- α-aluminium oxide (R-3c), Cl-Y pair (Cl_O–Y_Al), charge +2, spin 1/2, about C1 symmetry, nucleus: Al with 6 O at 1.84 to 1.96 Å, 1.93 Å from the atom with the most spin: r2SCAN on HSE06 geometries (remark: the isotropic part lacks core polarization) isotropic component of the aluminum-27 hyperfine interaction -15.1 MHz, ²⁷Al anisotropic hyperfine constant b (A∥ = a + 2b) 1.31 MHz